Calculated properties

Calculations on W$_3$S$_5$Te in Cm with r²SCAN+D3(BJ) yield an energy of formation of -0.83 eV/atom.
With HSE06+BSE, we obtain for KSr$_2$O$_6$I in R-3 (biaxially strained by +1.5% in the (11-20) plane) (remark: doubtful: the cells may differ in a second way, such as a distortion that only some of them made, so their differences needn't come from the stated change) a binding energy of the lowest direct exciton of 1.830 eV and an energy of the lowest bright exciton of 4.136 eV.
With evGW0@r²SCAN, we obtain for Hg$_2$Zn$_3$S$_5$ in R3m a theoretical smallest direct gap of 1.579 eV.
With MS-B86bl, we obtain for CdPdAu$_6$ in I4/mmm (at 6 GPa) a density of states within about 0.2 eV of the Fermi level of 0.301 states/eV per atom.
Calculations on Pb$_2$Mg$_2$S$_3$Se in R-3m (constrained to the Pb$_2$Cd$_2$S$_3$Se lattice) with r2SCAN (remark: without LO-TO splitting) yield a top optical phonon of 308 cm-1.
Calculations on CaCuSiGe$_2$ in I4mm with PET-OMat-S (machine-learned potential) yield a lowest optical phonon at the zone centre (negative if imaginary) of 105.3 cm⁻¹.
Calculations on Sr$_3$Ca$_2$Bi$_2$O$_2$ in P-4m2 with HSE12s yield a volume of 26.9 Å³/atom.
Calculations on Mg2CdHgS2Se2 in Pmm2 with r2SCAN (remark: doubtful) yield a hole mass (harmonic mean over directions) of 0.448 m_e.
Calculations on zinc telluride (ZnTe) in F-43m (biaxially strained by -0.5% in the (001) plane) with r²SCAN+D3(BJ)+SOC yield an energy relative to the unstrained cell of 0.306 meV/atom and a mean in-plane stress, positive in tension of -0.351 GPa.
Calculations on Y$_2$Fe$_4$Si$_3$Ge in Amm2 (biaxially strained by -2.4% in the (001) plane) with r2SCAN (remark: without LO-TO splitting) yield a top optical phonon of 447 cm-1.
With r2SCAN, we obtain for Nb$_2$CuCS$_2$ in P3m1 a resistivity times mean free path, ρλ (along c) of 106.1 10⁻¹⁶ Ω m².
Calculations on 2H-germanium with MACE-MPA-0+D3(BJ) (machine-learned potential) yield a lowest optical phonon at the zone centre (negative if imaginary) of 73.44 cm⁻¹.
Calculations on PbHgBe$_2$Te$_4$ in P3m1 with LDA yield a density of states within about 0.2 eV of the Fermi level of 0.232 states/eV per atom.
Calculations on CaLaZnIn in F-43m with HSE06 yield a density of states within about 0.2 eV of the Fermi level of 0.363 states/eV per atom and a mean Fermi velocity of 5.965 10⁵ m/s.
With PBEsol, we obtain for Ag$_3$VSSe$_3$ in R3m (remark: without LO-TO splitting) a top optical phonon of 389 cm-1.
Calculations on ZrMoN in P4/nmm with PBEsol yield a lowest optical phonon at the zone centre (negative if imaginary) of 135.7 cm⁻¹.